Crystal & Space group & Theory & Result \\
\hline
TlPt$_2$Se$_3$ & P$\bar{3}$m1, #164 & hybrid DFT (HSE06) & volume 24 Å³/atom \\
VP4 & C2/c & DFT (r2SCAN) & largest atomic moment 1.62 μB; magnetisation 0.00 T; lead of parallel spins over the best other order -145 meV per magnetic atom \\
EuCoAl$_3$Si & Cmcm, #63 & DFT (r2SCAN) & largest atomic moment 6.64 μB; magnetisation 0.00 T; size of the spin polarisation at Fermi level 0.0 %; lead of parallel spins over the best other order -40.6 meV per magnetic atom \\
CrNbO4 & Cmcm & r2SCAN+U & formation energy -2.7 eV/atom \\
Na$_3$Ru$_2$O$_6$ & Cm, #8 & DFT (r2SCAN) & volume 13 Å³/atom \\
LuOCl & P4/nmm, #129 & DFT (r2SCAN) & calculated band gap 5.1 eV \\
IrBi2 & P-31m & DFT (r2SCAN) & bulk modulus 98 GPa \\
Ag$_2$FeO$_3$ & C2, #5 & DFT (r2SCAN) & largest atomic moment 3.80 μB; magnetisation 0.61 T; size of the spin polarisation at Fermi level 45 % \\
YbPt$_2$ & P6/mmm, #191 & DFT (r2SCAN) & density 15.09 g/cm³; energy above competing phases 147 meV/atom; cohesive energy 5.44 eV/atom; states at Fermi level 1.55 per eV per atom \\
LiMn$_2$F$_6$ & C2, #5 & r2SCAN+U & volume 11 Å³/atom \\
Li$_3$TaSe$_4$ & P$\bar{4}$3m, #215 & DFT (PBE) & calculated band gap 2.6 eV \\
Pt5TlSi & P4/mmm & DFT (r2SCAN) & formation energy -0.4 eV/atom \\